Computed values

| compound | system | functional | remark | lattice thermal conductivity κL at 300 K in the mass-only approximation for defect scattering [W/m·K] |
|---|---|---|---|---|
| cassiterite (stannic oxide) | Cu_{Sn}, charge -1, 2 unpaired electrons, no free-carrier scattering, 1e20 defects/cm³, averaged over directions | PBEsol (partly with r²SCAN force constants) + T-matrix and Boltzmann transport | the same calculation in r2SCAN missed its lab check on dopants that give free carriers; leaves out scattering by the defect's spin or reorientation | 35.5 |